[DFT (r2SCAN)] RhPd3Pt4 in Immm: volume per atom = 15.1 Å³ per atom
[DFT (r2SCAN)] KPdF4 in Cmcm: splitting between the top valence band and the next same-spin band = 0.00 eV